Simulation summary

We ran r2SCAN molecular dynamics on the recoil ejection of HfF from the surface of rearranged form of bare monoclinic HfO2(001), then modified (O replaced by 2 F: 11.4 per nm²) (kick along the outward normal to the group HfF as a whole with ligands that it shared with its neighbours, which has 2 Hf-O, 4 Hf-F and 1 F-Hf bonds to the surface and whose Hf lies 1.22 Å below the highest atom, 1.06 nm² cell at 0 K, one trajectory after a recoil of 20.23 eV, the departing fragment being the kicked atoms with any ligands that hung on them, less any that have broken away) (remark: may be off, as the trajectory didn't conserve energy well) and found that its kinetic energy of the departing fragment along the normal (at 349.18 fs) is 1.70 eV and its kinetic energy of the departing fragment along the normal (at 391.96 fs) is 1.15 eV.